First-principles data

Compound  Symmetry  Case  Method  Remark  Specific surface energy [J/m^2]
spinel MgRh2O4  -  (100)-oriented surface  r2SCAN+rVV10  may be polar  2.14
CaCu2SnGeTe4  P1  (011)-oriented surface  r2SCAN+rVV10  -  0.40
Be2SiAs2Te  I-4m2  (100)-oriented surface  r2SCAN+rVV10  -  0.97
BeCdAs4  F222  (010) surface  DFT-r2SCAN  may be polar  0.68
orthorhombic strontium tin oxide  Pnma  (100)-oriented surface  DFT-r2SCAN  -  1.41
SbAsTe3  C2/m  (401)-oriented surface  r2SCAN+rVV10  -  0.23
CdI  R-3m  (10-17)-oriented surface  r2SCAN+rVV10  -  0.21
LiBiSe2  P41212  (101)-oriented surface  DFT-r2SCAN  -  0.25